Calculated properties

At the PBEsol ΔSCF on r²SCAN+rVV10 geometries level, a C atom (in C4H10AlO; bonded to 3 H and C; one of 2 alike) of the adsorbed product of the step O-AlEt2* + H2O2 → O-AlEt(OEt)* + H2O (earlier: AlEt3 monomer binds at O-H and loses Et as C2H6) on hydroxylated (0001) surface of α-Al₂O₃ with a bridging OH density of 15.3 nm⁻² (coverage 0.73 per nm²) (remark: its lab check passed, but had no case like this; the product may have lower forms) shows a C 1s binding energy (referenced to the vacuum level of the adsorbate-free surface, calibrated to one measured line) of 288.83 eV.
According to RPBE ΔSCF on r²SCAN+rVV10 geometries, a C atom (in C8H13Pt; bonded to H, 2 C and Pt; one of 4 alike) of the adsorbed product of the step Pt(MeCp)Me3 → Pt(MeCp)Me2* + Me* on bare Rh(111) (coverage 1.01 per nm²) (remark: its lab check passed, but had no case like this; the product may have lower forms; a charge-transfer final state, so the main line may lie higher) has a C 1s core-level binding energy relative to EF (calibrated against one experimental peak) of 284.15 eV.